Calculated properties

At the DFT-PBEsol level, a 2D slab of Mo1 S5 Se1 W2 (remark: doubtful) shows an E_vac − E_CBM of 3.8 eV. According to PBE+D3(BJ), As5 O12 Sb3 (P1) has an average electron effective mass of 1.01 m₀. According to DFT (LDA), a (110)-oriented surface of Al1 Fe3 (Fm-3m) (film 8.0 angstroms in thickness) has a workfunction of 4.8 eV. According to DFT-PBEsol, a (10-10)-oriented surface of C14 SrMg2 (film 11.1 angstroms in thickness) has an average nearest-neighbor distance of 3.292 Å, a film thickness t from the outermost nuclear positions of 9.217 Å and a minimum atomic pair distance r_min of 3.109 Å. According to DFT-PBEsol, a (100)-oriented surface of O3 Sn2 Zn1 (C2/m) (film 8.9 angstroms in thickness) has a surface formation energy of 0.5 J m-2. At the DFT-PBE level, ordered LiTa0.5Nb0.5O3 (R-3) shows a mh* (harmonic average over directions) of 1.849 m₀, a modulus of rigidity (Hill average) of 98.20 GPa, an E_VRH of 239.7 GPa, a C11 of 263.6 GPa, a C12 of 49.66 GPa and a C13 of 97.64 GPa. According to hybrid DFT (HSE06), a 2D slab of Be1 Cl2 (P-3m1) (1L) has a theoretical minimum vertical band gap of 7.784 eV. According to DFT (LDA), a neutral Ti vacancy in TiMoN2 (P-6m2) (36-atom cell, from the pure elements) has an E_form of 3.0 eV. At the DFT-PBE level, MnNiSeTe (P3m1) (remark: doubtful) shows a near-Fermi-level density of states (DOS, window half-width ≈ 0.2 eV) of 0.470 states/eV per atom, an average Fermi velocity of 3.902 10⁵ m/s, a spin polarization ratio near the Fermi energy of 38.26 % and a largest single-site spin moment (m_max) of 3.688 μ_B. At the PBE+D3 level, a neutral indium vacancy (3-fold site) in C1 In2 Te1 (R3m) (biaxial ε∥ = -1%, (0001) plane in the ordered lattice's basis, cell size 28 atoms, μi at pure-element values) shows an E_form of 3.4 eV. According to DFT (r2SCAN), antimony substituting for tungsten in Nb1 O4 W1 (P-6m2) (1-in-4 doping, with +1.5% equibiaxial strain parallel to (0001)) (remark: doubtful: it includes the strain energy of another functional's geometry) has an energy of substitution of 6.0 eV. According to HSE06@PBE, the (010) surface of InGaAlP3 (Cm) (4.0 Å film) has a theoretical minimum vertical band gap of 2.879 eV. At the DFT-PBE level, ordered Cd0.75Zn0.25Se0.25S0.75 (Pmm2) shows a mean atomic volume of 25 Å^3/atom. According to rev-vdW-DF2, a (11-20)-oriented surface of C2 Hf1 Nb1 (R-3m) (film 4.8 angstroms in thickness) has a near-Fermi-level density of states (DOS, window half-width ≈ 0.2 eV) of 0.580 states/eV per atom. According to rev-vdW-DF2, Cu substituting for Mn in H2MnO2 (C2/m) (1 in 6) has a net spin magnetic moment per cell of 4 μ_B and a largest single-site spin moment (m_max) of 4.458 μ_B. At the DFT-PBE level, bismuth substituting for antimony in A15 Ti3Sb (sublattice concentration 1/8) shows a near-Fermi-level density of states (DOS, window half-width ≈ 0.4 eV) of 1.512 states/eV per atom.